Simulation summary

Cr2 O10 Ti1 V2 (P21/c, No. 14), element: Cr; PBEsol+U+V; mean U by linear response 6.85 eV; mean V to the ligands by linear response 1.31 eV; d share of the valence-band top by PBEsol+U+V 15 %